DFT results

PBEsol run on LaCuGe (No. 194) finished: density of states within about 0.2 eV of the Fermi level = 0.354 states/eV per atom
r2SCAN+D3(BJ) run on TiSe5 (No. 63), +1.2% biaxial strain in the (010) plane finished: reflectance at 589 nm = 47.21 %, refractive index at 589 nm = 2.489, extinction coefficient at 589 nm = 2.586, refractive index at 193 nm = 1.081, extinction coefficient at 193 nm = 1.451
SevenNet-l3i5 (machine-learned potential) run on TiV5C4 (No. 83) finished: bulk modulus = 208 GPa
r2SCAN run on PdTl2Br4Cl2 (No. 139) finished: volume = 29.0 Å³/atom
PBEsol run on Co4Pd3Ni3 (No. 156) finished: lattice constant a = 2.582 Å, lattice constant c = 20.57 Å, density = 10.22 g/cm³, mean distance to the nearest neighbour = 2.468 Å, shortest distance from Co to its first shell of neighbours = 2.403 Å, longest distance from Co to its first shell of neighbours = 2.611 Å
r2SCAN run on MgMnRhPt (No. 216) finished: density of states within about 0.2 eV of the Fermi level = 0.336 states/eV per atom, mean Fermi velocity = 6.522 10⁵ m/s, spin polarisation near the Fermi level = 2.28 %, shear modulus (Hill average) = 74.92 GPa, Young's modulus (Hill average) = 193.3 GPa, elastic constant C11 = 221.1 GPa
SevenNet-l3i5 (machine-learned potential) run on YCuO3 (No. 167), -0.8% biaxial strain in the (0001) plane finished: volume = 10.9 Å³/atom
SevenNet-0 (machine-learned potential) run on BaPdAuGa (No. 160), on the lattice of BaPdCuGa finished: shear modulus (Hill average) = 22.58 GPa, Young's modulus (Hill average) = 61.73 GPa, elastic constant C11 = 117.3 GPa, elastic constant C12 = 69.78 GPa, elastic constant C13 = 57.10 GPa, elastic constant C33 = 98.54 GPa
PET-OMat-S (machine-learned potential) run on Co3NiS6 (No. 148) finished: formation energy = -0.37 eV/atom
MACE-MPA-0 (machine-learned potential) run on TiWCo5NiAl4 (Pmmm) finished: volume = 12.2 Å³/atom
PET-OMAD-S (machine-learned potential) run on Cd4S2SeTe (P-4m2) finished: lowest optical phonon at the zone centre (negative if imaginary) = 30.39 cm⁻¹
HSE06 run on Co2O3 (No. 206) finished: calculated band gap = 2.82 eV [expt.: Co2O3 (phase not stated): band gap = 1.8 eV (approximate value)]
B3PW91 run on Cs2U2O7 (No. 12), +1.5% biaxial strain in the (001) plane finished: calculated band gap = 3.75 eV
rev-vdW-DF2 run on TiWNi2Al4 (Pmm2) finished: formation energy = -0.30 eV/atom
PBEsol run on ordered Ga0.25Al0.75P (No. 25) finished: longest distance from Ga to its first shell of neighbours = 2.362 Å
PET-MAD-S 1.6 (machine-learned potential) run on NaLiRaSnS4 (No. 82) (remark: without LO-TO splitting) finished: highest zone-center phonon = 334 cm-1